DFT results

Crystal  Symmetry  Functional  HSE06 k-linear spin-splitting coefficient at the CBM [eV Å]  Overall uniaxial spin fraction at the conduction band minimum in HSE06 [%]  HSE06 lowest direct band gap minus fundamental band gap, both including spin–orbit coupling [eV]  HSE06 overall share of valence-band-edge spins along a single axis [%]  Valley splitting energy at the top of the valence band with the HSE06 hybrid functional [meV]  Rashba contribution to the spin texture at the conduction band edge (HSE06) [%]
Bi4O4Se3  Amm2  HSE06 with spin-orbit coupling  2.47  98  0.07  99  0.000  47